compound & system & theory & remark & result \\
\hline
Ta(110) (clean surface) & O atom (bonded to C, and to 2 Ta of the surface) of intact adsorbed hexafluoroacetylacetone (enol), coverage 0.81 per nm² & RPBE ΔSCF on r2SCAN+rVV10 geometries & its lab check passed, but had no case like this & E$_B$(O 1s) (E$_F$ = 0, calibrated to one experimental line) 531.89 eV \\
initially unpassivated niobium (110) surface with sulfur adsorbed to an areal density of 19.6 atoms/nm² & reaction 1/2 S2(g) → S(surface), 0.92 nm² cell & rev-vdW-DF2//r2SCAN+rVV10 & r2SCAN+rVV10 missed its lab check; a rebuilt layer, which a real surface needn't reach & ΔE$_r$ averaged over coverage from 0 to this value -3.12 eV; mean differential reaction energy over the coverage step from 13.0 per nm² to this coverage -2.78 eV \\